At the r2SCAN level, Pt2FeNi2Si2 [C2/m] shows a Poisson's ratio (Voigt–Reuss–Hill average) of 0.360, a longitudinal sound velocity vl (polycrystalline) of 4.982 km/s, a speed of sound (shear waves, polycrystal) of 2.328 km/s and a Debye temperature from elastic wave velocities of 334.8 K.
According to PBEsol, cubic NaPbIrH6 [F-43m] has a Poisson's ratio (Voigt–Reuss–Hill average) of 0.336, a longitudinal sound velocity vl (polycrystalline) of 3.028 km/s, a speed of sound (shear waves, polycrystal) of 1.505 km/s and a Debye temperature from elastic wave velocities of 225.2 K.
According to PBEsol, Ba2IrO6 [Fm-3m] has a Poisson's ratio (Voigt–Reuss–Hill average) of 0.332, a longitudinal sound velocity vl (polycrystalline) of 3.714 km/s, a speed of sound (shear waves, polycrystal) of 1.864 km/s and a Debye temperature from elastic wave velocities of 254.3 K.
At the r2SCAN level, orthorhombic Fe3InSnPb [Amm2] shows a Poisson's ratio (Voigt–Reuss–Hill average) of 0.245, a longitudinal sound velocity vl (polycrystalline) of 3.912 km/s, a speed of sound (shear waves, polycrystal) of 2.273 km/s and a Debye temperature from elastic wave velocities of 281.0 K.